Simulation summary

GGA-PBEsol predicts that the (100) surface of V7Ge (space group I4/mmm) (6.3 Å film) has a work function of 4.7 eV.

GGA-PBEsol predicts that a (11-20) surface slab of PdPtLa2 (~8 Å thick ({110} of the parent cubic lattice)) has a work function of 3.4 eV.

SOGGA predicts that the (10-10) surface of RhCo (space group P-3m1) (6.8 Å film) has a work function of 4.8 eV.

BEEF-vdW predicts that the (100) facet of tetragonal NiFe2Mn (space group I4/mmm, No. 139) (d_slab = 5.2 Å) (remark: doubtful) has a work function of 4.6 eV.

HSE06 gives the (11-20) facet of hexagonal PtCaAs (space group P-6m2, No. 187) (d_slab = 6.3 Å) a work function of 3.7 eV.

vdW-DF-C09 gives the (110) facet of tetragonal CuY2La (space group P4/mmm, No. 123) (d_slab = 9.9 Å) a work function of 2.3 eV.

LDA predicts that a neutral Sb vacancy (V_Sb) (6-fold site) in a sheet of BiScSb2Se6 (20-site supercell) (remark: doubtful) has a work function of 5.7 eV.

r²SCAN predicts that the (001) surface of PdAu2Al6 (space group Immm) (12.6 Å film) has a work function of 4.6 eV.

HSE06 gives the (110) facet of cubic In2Ir (space group Fm-3m, No. 225) (d_slab = 8.9 Å) a work function of 4.3 eV.

GGA-PBEsol gives the (001) facet of monoclinic Ag6YMg5 (space group P2/m, No. 10) (d_slab = 21.3 Å) a work function of 4.1 eV.

HSE06 predicts that the (110) facet of tetragonal Ga2CuRu (space group P4/mmm, No. 123) (d_slab = 8.8 Å) has a work function of 4.7 eV.

HSE06 gives the (100) facet of tetragonal Zn3LaSi (space group I4mm, No. 107) (d_slab = 8.3 Å) a work function of 3.7 eV.

PBEsol+D3(BJ) predicts that the (100) facet of tetragonal B3N2P (space group I-4m2, No. 119) (d_slab = 5.5 Å) (remark: doubtful) has a work function of 4.5 eV.

HSE06 predicts that a (110) surface slab of In3PtY4 (around 10 Å in thickness, indices relative to the ordered structure's axes, outermost Y exchanged for Sc) has a work function of 3.8 eV.

GGA-PBEsol gives the (110) facet of tetragonal Au4Mn3 (space group I4/mmm, No. 139) (d_slab = 7.0 Å) (remark: not the ground state) a work function of 4.8 eV.

r²SCAN gives the (100) facet of tetragonal MoNbO4 (space group I-4m2, No. 119) (d_slab = 6.0 Å) a work function of 4.0 eV.

HSE06 predicts that the (110) facet of cubic AgPdSrBa (space group F-43m, No. 216) (d_slab = 8.1 Å) has a work function of 2.4 eV.

r²SCAN predicts that the (001) facet of monoclinic Rh2CrTe4 (space group C2/m, No. 12) (d_slab = 5.9 Å) has a work function of 4.9 eV.

HSE06 predicts that the (101) facet of tetragonal RuCr2V3 (space group P4/mmm, No. 123) (d_slab = 11.0 Å) has a work function of 3.8 eV.

r2SCAN+D3(BJ) predicts that a sheet of Pd5SnSe2 (space group I4/mmm) (1 layer) has a work function of 5.0 eV.

GGA-PBEsol gives the (311) facet of cubic Bi3Ba (space group Pm-3m, No. 221) (d_slab = 4.6 Å) (remark: doubtful) a work function of 2.9 eV.

HSE06 predicts that the (10-10) facet of hexagonal RhMn5 (space group P-62m, No. 189) (d_slab = 15.1 Å) has a work function of 4.4 eV.

HISS+SOC gives the (100) facet of tetragonal Pt2La2Ca (space group P4/mbm, No. 127) (d_slab = 7.9 Å) a work function of 2.6 eV.

r²SCAN gives the (101) facet of tetragonal SnBa4P (space group P4/mmm, No. 123) (d_slab = 13.7 Å) a work function of 1.7 eV.